DFT results

Within BEEF-vdW, the Zr-Ti-Nb-Ni compound ZrTi2Nb3Ni9 (space group P1, no. 1) (remark: doubtful: it includes the strain energy of another functional's geometry) is found to have a mixing energy relative to Ti2Nb4Ni9 and Zr4Ti2Ni9 in the Cm structure of 4.464 meV atom⁻¹.

the Zr-Ti-Nb-Ni compound Zr3Ti2NbNi9 (space group Cm, no. 8) was studied in hybrid DFT (HSE06) (remark: doubtful: it includes the strain energy of another functional's geometry), where its mixing energy relative to Ti2Nb4Ni9 and Zr4Ti2Ni9 in the Cm structure equals 8.213 meV atom⁻¹.